We ran RPBE + harmonic transition-state theory on rescaled rev-vdW-DF2 geometries and vibrations on F diffusion from a deeper to a shallower site at Si/Ti-terminated TiSi(210) (axes b < c < a, the most weakly bound atom of an adsorbed layer of 5.1 F atoms/nm² (5 per cell), with the others left on the surface, from its most stable site up to 2.15 Å deep to that on the surface) (remark: not checked against measurements) and found that its base-10 logarithm of the rate constant in s⁻¹ at 200 °C is 9.3, its base-10 logarithm of the rate constant in s⁻¹ at 300 °C is 9.9 and its base-10 logarithm of the rate constant in s⁻¹ at 400 °C is 10.3.